DFT results

WV2ReS8 (P-6m2), +3% shear strain between [1-100] and [0001] by PBE+D3(BJ) => electronic density of states near the Fermi level (within about 0.4 eV) 0.501 states/eV per atom, spin polarisation near the Fermi level -5.98 %, largest local spin magnetic moment μ_spin 0.467 Bohr magnetons, energy relative to the unstrained structure 0.921 meV/atom, shearing stress (τ) 0.566 GPa
ZnNi2O4 spinel, (111) in-plane biaxial strain of +1.2% by DFT (PBE) => electronic density of states near the Fermi level (within about 0.4 eV) 0.517 states/eV per atom, largest local spin magnetic moment μ_spin 0.888 Bohr magnetons, energy relative to the unstrained structure 2.387 meV/atom, direction-averaged in-plane stress σip (positive for tension) 3.378 GPa
NbZr3O8 (R-3m) by DFT (PBE) (remark: doubtful) => electronic density of states near the Fermi level (within about 0.4 eV) 0.319 states/eV per atom
SbBN2 (P3m1), keeping the AlBN2 lattice by r2SCAN+rVV10 => electronic density of states near the Fermi level (within about 0.4 eV) 0.111 states/eV per atom